First-principles data

At the r²SCAN on r²SCAN+rVV10 geometries level, a surface Ni atom (bonded to 4 Si, and to Ga of the adsorbate; 0.1 Å below the adsorbate-free surface's top heavy atom) beside reacted GaMe3 (split into CH3Ga (on Ni and Si) and 2 × CH3 (on Si)) on clean (010) face of orthorhombic NiSi (Pnma, shortest axis b) (surface coverage 0.89 nm⁻²) (remark: the thin slab distorts; the surface is metastable, as it has a lower form; other products may be lower) shows an initial-state Bader charge of Ni (no core hole) of -0.68 e and a q_Bader(Ni) with the core hole (hole charge included) of -0.26 e.
According to r²SCAN on r²SCAN+rVV10 geometries, a surface Ni atom (bonded to H, 6 Al and 4 Ni; level with the adsorbate-free surface's top heavy atom) beside intact adsorbed SiHMe3 on bare NiAl(110) surface (surface coverage 1.08 nm⁻²) has an initial-state Bader charge of Ni (no core hole) of -1.41 e and a q_Bader(Ni) with the core hole (hole charge included) of -0.61 e.